| formula | symmetry | theory | remark | result |
|---|---|---|---|---|
| CaRh3GaSn intermetallic | P-6m2, hexagonal | DFT-r2SCAN | - | interband ε2 (3 eV) 6.7; interband ε2 (5 eV) 6.2 |
| SmHS | P-6m2 | DFT-HSE06 | 4f levels left out | calculated band gap 2.48 eV |
| CaTi2Bi2O | P4/mmm | DFT-r2SCAN | - | mean Bader basin volume (Ca) 16.2 Å³; mean Bader basin volume (Ti) 11.3 Å³; mean Bader basin volume (Bi) 41.1 Å³; mean Bader basin volume (O) 12.8 Å³ |
| C7H11MnN5O7 | P-1 | r2SCAN+rVV10 | - | elastic constant (C44) 10.5 GPa; elastic constant (C55) 10.3 GPa; elastic constant (C66) 5.7 GPa; elastic constant (C14) -1.0 GPa; elastic constant (C15) -5.3 GPa; elastic constant (C16) 0.4 GPa |